| Crystal | Space group | System | Method | Remark | WF [eV] |
|---|---|---|---|---|---|
| tetragonal Sn2GaZr5 | I4/mcm, no. 140 | (100) surface, 11.1 Å film | BLYP | - | 3.34 |
| orthorhombic Al3Ir | Pnma, no. 62 | (010) surface, 11.5 Å film | GGA-PBEsol | - | 3.74 |
| orthorhombic NiB | Pnma, no. 62 | (110) surface, 7.8 Å film | BEEF-vdW | - | 5.46 |
| UFeSi | Pnma | (010) surface, 7.7 Å film | HSE | - | 4.15 |
| monoclinic ZnIrCa4 | C2/c, no. 15 | (001) surface, 5.5 Å film | r²SCAN | - | 2.70 |
| PdSn4 | P4/nbm | (101) surface, 8.5 Å film | HISS | - | 4.32 |
| Ti2PtAl3 | Cmmm | (100) surface, 9.5 Å film | GGA-PBEsol | - | 4.10 |
| Cu5Al2Si | I4/mmm | (100) surface, 7.5 Å film | r2SCAN+D4 | doubtful: the cells may differ in a second way, such as a distortion that only some of them made, so their differences needn't come from the stated change | 4.34 |
| Sc2Pd2Ga | Immm | (100) surface, 4.3 Å film | AM05 | - | 3.76 |
| LaPtGa2 | Cmcm | (100) surface, 8.7 Å film | HSE | - | 3.58 |
| Mg2Y3Sc | P4/mmm | (101) surface, 13.9 Å film | r2SCAN+SOC | doubtful: the cells may differ in a second way, such as a distortion that only some of them made, so their differences needn't come from the stated change | 3.26 |
| MgIr2Zn6 | R-3m | (11-20) surface, 3.6 Å film | r²SCAN | - | 4.03 |
| cubic AlZnY2 | Fm-3m, no. 225 | (110) surface, 12.6 Å film | HSE | - | 3.71 |
| RhCo2 | P4/nmm | (001) surface, 10.4 Å film | r²SCAN | - | 4.89 |
| orthorhombic Ni3CoFe2 | Cmmm, no. 65 | (010) surface, 5.2 Å film | r2SCAN+rVV10 | - | 4.75 |
| RhPd4Ni4 | I4/mmm | (110) surface, 11.2 Å film | HSE12 | doubtful: the cells may be in different spin or electronic states, so their differences needn't come from the stated change | 4.47 |
| orthorhombic CuPd6Fe2 | Fmmm, no. 69 | (001) surface, 11.6 Å film | HSE | - | 4.67 |
| tetragonal CuWTa2 | P4/mmm, no. 123 | (110) surface, 9.2 Å film | HSE03 | - | 4.81 |
| tetragonal NiFe2As | I-4, no. 82 | (110) surface, 12.9 Å film | optB88-vdW | - | 4.46 |
| CuSr2Ge2 | - | (010) surface slab, about 9 Å thick (on the ordered crystal's own axes), with La for the outermost Sr | r²SCAN | - | 3.07 |
| tetragonal CuNiTe | P4/nmm, no. 129 | (001) surface, 17.3 Å film | r2SCAN+rVV10 | - | 4.33 |
| rhombohedral Cu2NiCo | R3m, no. 160 | (11-20) surface, 7.4 Å film | DFT-LDA | - | 4.35 |
| orthorhombic FeHfP | Pnma, no. 62 | (100) surface, 12.4 Å film | r²SCAN | - | 4.80 |
| hexagonal In2MgAs2 | P63/mmc, no. 194 | (0001) surface, 8.6 Å film | HSE12s | - | 4.02 |
| MgAgCu2 | I-4m2 | (100) surface, 5.8 Å film | r2SCAN+D4 | doubtful | 4.19 |
| YNiO3 | Pnma | (001) surface, 10.3 Å film | r²SCAN | - | 5.63 |
| Hf3Zr2N4 | C2/m | (110) surface, 12.1 Å film | vdW-DF-C09 | - | 3.14 |
| tetragonal AlAu | P4/nmm, no. 129 | (001) surface, 21.0 Å film | GGA-PBEsol | - | 4.25 |
| RuAgO4 | P-1 | (010) surface, 9.6 Å film | r²SCAN | - | 5.60 |
| orthorhombic RuLiO3 | Pnma, no. 62 | (001) surface, 10.0 Å film | GGA-PBEsol | - | 5.67 |
| orthorhombic MnCrV3 | Cmcm, no. 63 | (001) surface, 4.0 Å film | DFT-LDA | - | 4.52 |
| HfPd3Al2 | P-3m1 | (10-10) surface, 11.5 Å film | GGA-PBEsol | - | 3.81 |